Formula  Space group  Case  Functional  Density of states within about 0.2 eV of the Fermi level [states/eV per atom]  Spin polarisation near the Fermi level [%]  Largest spin moment on one atom [μB]
Bi2RuFeO6  R3  +1.6% [0001] uniaxial strain, lateral dimensions fixed  GGA-PBEsol  0.704  18.28  3.618